Calculated properties

HSE06 hybrid DFT gives the point defect Cr_Al in wurtzite AlN [P6_3mc] (total magnetic moment 4 μB for q = -1 and 5 μB for q = -2) (remark: such energies were too low in their lab check) a Franck-Condon photoionization energy for electron release from charge -2 of 1.27 eV and a photon energy of vertical emission on hole capture at charge -2, if radiative of 4.32 eV.
HSE06 hybrid DFT predicts that the point defect B_Be in wurtzite BeO [P6_3mc] (total magnetic moment 0 μB for q = +1 and 1 μB for q = 0) (remark: one charge is never the lowest (negative U); such energies were too low in their lab check) has a Franck-Condon photoionization energy for electron release from charge 0 of 5.31 eV and a photon energy of vertical emission on hole capture at charge 0, if radiative of 4.25 eV.
r2SCAN meta-GGA predicts that the point defect C_La in A-type La2O3 (total magnetic moment 0 μB for q = +1 and 1 μB for q = 0) (remark: one charge is never the lowest (negative U); such energies were too low in their lab check) has a Franck-Condon photoionization energy for electron release from charge 0 of 1.28 eV.
r2SCAN meta-GGA gives the (Sr_Hf + v_O) complex in m-HfO2 (O site in a shell of 3 Hf, mean radius 2.08 Å, charge states +1 and 0 with net moments of 1 μB and 0 μB respectively) (remark: one charge is never the lowest (negative U); one charge would lose its carrier to a band; the host also self-traps holes; such energies were too low in their lab check) a vertical valence-band-to-defect transition energy, initial charge +1 of 0.94 eV.